Computed values

- Ag [Fm-3m], Nb on Ag's site next to a vacancy of Ag, in the lowest form on its migration path: RPBE (remark: a rival form or path lies close; the same calculation in PBEsol missed its lab check) minimum principal component of the elastic dipole tensor (positive = expansive) -1.6 eV, middle principal value of the elastic dipole tensor P_ij (positive = expands the crystal) -1.5 eV, largest principal value of the elastic dipole tensor (positive for lattice expansion) -1.5 eV
- Si4O5N2 (amorphous), reaction Si-O + HCl → Si-Cl + H-O of one molecule with one Si-O bond, one representative site, d(Si–O) = 1.61 Å, ∠Si–O–Si = 167°, attacked Si bound to 2 O + 2 N, leaving O to 2 Si: transition-state theory on r²SCAN+rVV10 (remark: not checked against measurements; a learned potential made the glass; the highest of 2 saddles; a higher saddle may lie on the way; no tunnelling or back reaction) log₁₀ A (pre-exponential factor A in s⁻¹, with zero-point correction, 25 °C) 12.9, intrinsic rate constant at 400 °C with the molecule in place at the bond (log10 of the value in s⁻¹) 5.0, common logarithm of the rate per bond in s⁻¹ at sorption equilibrium with 1 bar of gas at 400 °C -6.5, log₁₀ A (pre-exponential factor A in s⁻¹, with zero-point correction, 400 °C) 12.6, intrinsic rate constant at 900 °C with the molecule in place at the bond (log10 of the value in s⁻¹) 8.1, common logarithm of the rate per bond in s⁻¹ at sorption equilibrium with 1 bar of gas at 900 °C -1.5
- V_O with 2 added F near the a-La2O3/a-SiO2 interface, a-La2O3 side of interface 1, d = 1.8 Å: HSE06 (remark: one site in one model; the defect moves or rebonds away from this site; a lower structure may be missing; includes a wider rearrangement of the stack; not checked against measurements) energy required to remove 2 F as free atoms, with the charge staying at +2 8.64 eV, E_b relative to 2 free F atoms (positive if bound), E_F at the VBM of a-La2O3 8.64 eV, binding energy against dissociation into 2 free F atoms (positive = bound), at E_F = E_V + E_g/2 of amorphous La2O3 10.04 eV
- interstitial O near the interface of monoclinic HfO2(001) on amorphous SiO2, 0.3 Å into the monoclinic HfO2 from interface 2, bonded to 2 Si at charge +2, bonded to 2 Si at charge -2: HSE06 (remark: one site in one model; the defect moves or rebonds away from this site; its depth differs with its charge; this method missed its lab check; includes rebonding) optical level for charge +2 to +1, above the valence-band maximum of monoclinic HfO2 5.34 eV, structural relaxation energy after vertical charging, q = +2 to q = +1 4.25 eV, ΔQ between the relaxed geometries of charge states +2 and +1 6.6 amu^½ Å
- HfO2(-111) (monoclinic, hydroxylated, 2.3 terminal OH nm⁻² + 2.3 bridging OH nm⁻²), Sb atom (in C4H12N2Sb; bonded to 2 N, and to O of the surface) of the adsorbed product of the step O-H* + Sb(NMe2)3 → O-Sb(NMe2)2* + HNMe2, θ = 0.76 nm⁻²: HSE06 ΔSCF on r²SCAN+rVV10 geometries (remark: its lab check passed, but had no case like this; its calibration, in a metal, may not carry over; the product may have lower forms; less sure, as electrons probably drifted into a level that the hole pulls down) Sb 3d5/2 binding energy (referenced to the vacuum level of the adsorbate-free surface, calibrated to one measured line) 535.40 eV
- O vacancy with added N near the amorphous ZrO2/amorphous SiO2 interface, a-ZrO2 side of interface 1, d = 0.3 Å: HISS (remark: one site in one model; a lower structure may be missing; the passivant doesn't stay bonded at the defect; includes a wider rearrangement of the stack; an unsure charge correction; not checked against measurements) E_bind of N (isolated-atom reference, positive = stable against loss of the atom), E_F at the amorphous ZrO2 VBM 5.40 eV
- GaF3(01-12) (6-fold coordinated site), reaction Ga* + 3 F* + TMEDA(g) → Ga vacancy + GaF3(TMEDA)(g) (TMEDA = tetramethylethylenediamine) at a top Ga atom (originally bonded to 6 F), cell area 2.01 nm²: rev-vdW-DF2//r²SCAN+rVV10 (remark: not checked against measurements) overall reaction energy, normalized per atom removed 1.60 eV
- amorphous indium gallium zinc oxide with an atomic ratio of In:Ga:Zn = 1:3:2, O atom (bonded to 1 In, 1 Ga and 1 Zn; 3.59 Å from the defect) at interstitial H (charge +1; as a hydroxyl; nearest metals Zn at 2.3 Å, Ga at 2.3 Å, Zn at 2.8 Å, Ga at 2.9 Å and Ga at 3.0 Å): LAK on r²SCAN geometries (remark: such values missed their lab check; a learned potential made the glass; includes a lasting rearrangement of the glass) ¹⁷O quadrupole coupling C_Q (eQV_zz/h) 6.11 MHz
- first transition state in the aqueous oxidation of the Ge-Si bond of Ge(OSiH3)2(SiH3)-SiH3 (a cluster model of SiGe under its native oxide) by H2O2, 3 further explicit waters, etchant at 1 mol/L, multistep oxidation; at this point: Si-O forms and 2 H transfers: B3LYP-D4/C-PCM Ge–Si_LG distance (LG: leaving group) 2.414 angstrom, magnitude of the imaginary frequency ν‡ 530 cm⁻¹
- gaseous CoS, name: cobalt monosulfide: G0W0@ωB97X-D3(BJ)//ωB97X-D3(BJ) (remark: not checked against measurements) IE of occupied level 1, numbered from the top with degenerate levels merged 8.6 eV, IE of occupied level 2, numbered from the top with degenerate levels merged 8.8 eV, IE of occupied level 3, numbered from the top with degenerate levels merged 9.1 eV, IE of occupied level 4, numbered from the top with degenerate levels merged 9.1 eV, IE of occupied level 5, numbered from the top with degenerate levels merged 9.5 eV, IE of occupied level 6, numbered from the top with degenerate levels merged 9.8 eV
- 4H-SiC [P63mc], As on Si's site next to Si on C's site, 4H polytype, charge 0, spin 1/2, on the hexagonal site of C and the quasi-cubic site of Si, about Cs symmetry, nucleus: As with 3 C at 1.97 to 1.98 Å and 1 Si at 2.21 Å, part of the defect and with the most spin: HSE06 (remark: this charge is never the stable one; the isotropic part lacks core polarization; in a test radical the isotropic part was over 25% off the all-electron value) ⁷⁵As hyperfine principal component A_1 (ordered by increasing magnitude) 1361 MHz, ⁷⁵As A-tensor principal value (second largest in magnitude) 1362 MHz, largest-magnitude principal value of the ⁷⁵As hyperfine tensor 1491 MHz
- reaction Al(iPr-amd)(C2H5)* → Al(C2H5)* + iPr-amd* on Al/Cu-terminated θ-CuAl2(101), iPr-amd: N,N'-diisopropylacetamidinate: harmonic transition-state theory on RPBE//rev-vdW-DF2 (remark: a much lower path may exist; DFT didn't follow the whole path) log10 of the rate constant of the forward reaction in s⁻¹ at 200 °C -1.9, log10 of the rate constant of the forward reaction in s⁻¹ at 300 °C 0.6, log10 of the rate constant of the forward reaction in s⁻¹ at 400 °C 2.4, log10 of the backward rate constant in site⁻¹ s⁻¹ at 300 °C and unit coverages 1.9
- amorphous indium gallium zinc oxide with an atomic ratio of In:Ga:Zn = 1:1:2, In atom (bonded to 5 O; 2.83 Å from the defect) at interstitial H (charge -1; as a hydroxyl; nearest metals Zn at 2.4 Å, Zn at 2.5 Å, Zn at 2.6 Å, Zn at 2.7 Å and In at 2.8 Å): HSE06 on r²SCAN geometries (remark: such values missed their lab check, which had only other elements; a learned potential made the glass; it may ionize in a larger cell; metals trap two of the electrons, and in HSE06 such forms are almost never as stable as charge +1) ¹¹⁵In C_Q -192 MHz
- outward diffusion of F at the Al-terminated NiAl(100) surface, the most weakly bound atom of an adsorbed layer of 4.5 F atoms/nm² (3 per cell), with the others left on the surface, from its most stable site 2.15 to 4.3 Å deep to that up to 2.15 Å deep: RPBE + harmonic transition-state theory on rescaled rev-vdW-DF2 geometries and vibrations (remark: not checked against measurements) decadic logarithm of the 200 °C rate coefficient in s⁻¹ 11.4, decadic logarithm of the 300 °C rate coefficient in s⁻¹ 11.7, decadic logarithm of the 400 °C rate coefficient in s⁻¹ 11.8
- gaseous AlH2(NEtMe), name: (ethylmethylamido)dihydridoaluminium: G0W0@ωB97X-D3(BJ)//ωB97X-D3(BJ) IE of occupied level 1, numbered from the top with degenerate levels merged 8.8 eV
- aqueous-phase scission of the silicon–oxygen bond in Si(OH)2F-OSiH3 (a molecular model for SiO2) by H3PO4, 6 added explicit waters, c(etchant) = 1 mol/L, along the associative path: r²SCAN-D4/SMD//B3LYP-D4 (remark: this method missed its lab check) Gibbs energy of activation at 25 °C taken as the largest increase from the reactants or any preceding minimum 55.9 kJ/mol, log10 of the Eyring rate constant per bond (s⁻¹) at 25 °C and 1 M etchant 3.0